Calculated properties

We ran LDA on rutile-structured TiO2 ((101) film strained 50% of the way to the lattice of RuO2, space group P21/c, the ideal rutile cell's axes) (remark: not checked against measurements) and found that its unit-cell dimension a is 4.565 Å, its unit cell parameter b is 4.491 Å, its c lattice parameter is 2.925 Å, its V_cell/Z is 29.98 Å³ and its largest deviation of α, β or γ from 90° is 0.5 degrees.